Simulation summary

compound & space group & case & theory & substitution energy [eV] \\
\hline
hexagonal zirconium monoxide & - & substitutional lithium on the zirconium site (3-fold site), 1 of 18 replaced & DFT (PBEsol) & 2.18 \\
α-TeVO4 & P21/c & Ta substituting for V, 1 in 8 & HSE06 hybrid DFT & -1.19 \\